{"formula": "BaAu₂SiTe₃Se", "sg": "P1, No. 1", "case": "+1.6% uniaxial strain along [100], other dimensions held", "xc": "GW (G₀W₀@HSE06)", "computed E_g [eV]": 1.73}
{"formula": "CuIn", "sg": "P6₃/mmc, No. 194", "xc": "r2SCAN+D3(BJ)", "atomic volume [Å3/atom]": 18.2}
{"formula": "ordered Mg₀.₅Cd₀.₅Pd", "sg": "Fm3̄m, No. 225", "xc": "PBEsol", "atomic volume [Å3/atom]": 16.1}
{"formula": "InAl₂BN₄", "sg": "P4̄2m, No. 111", "case": "+1.2% uniaxial strain along [001]", "xc": "r²SCAN", "total energy per atom referenced to zero strain [meV per atom]": 0.974, "σ (uniaxial, tension positive) [GPa]": 2.731}
{"formula": "Sc₂InAl₂N₅", "sg": "R3̄m, No. 166", "xc": "TASK", "effective mass of electrons [m0]": 0.49}
{"formula": "BeO", "sg": "F-43m", "xc": "PBEsol", "highest zone-center phonon frequency of the computed cell [cm^-1]": 915.8}
{"formula": "Ca₂AuO₂Br", "sg": "R3̄m, No. 166", "xc": "PBEsol", "lowest optical phonon frequency at Γ (imaginary shown as negative) [cm^-1]": 70.51, "mean electronic dielectric constant ε_∞": 4.441, "mean long-wavelength refractive index": 2.107, "signed birefringence (n_ε − n_ω)": -0.057}
{"formula": "PbHgSeTe", "sg": "Cm, No. 8", "xc": "HSE06", "effective mass of electrons [m0]": 0.14}